First-principles data

compound, symmetry, case, method, result, measured
CaIrO3-type gallium sesquioxide, -, -, GGA-PBE, calculated smallest valence-to-conduction band gap at the same k-point 0.958 eV, "Ga2O3 (β, C2/m): smallest direct gap 4.9 eV (ARPES)"
Ag6STeI2, "C2, monoclinic", uniaxial strain ε = -0.75% along [001], GGA-PBE, volume per atom 26.9 Å3/atom, -
Nb3Ru6Co2Ni, Pmm2, -, r²SCAN, D(E) averaged from about 0.4 eV below to about 0.4 eV above E_F 0.954 states/eV per atom, -
TiCoSi, "Pnma, orthorhombic", uniaxial strain ε = -3% along [010], PET-MAD-S 1.6 (machine-learned potential), "E_strain 5.594 meV/atom; uniaxial stress (+ tensile, − compressive) -4.637 GPa", -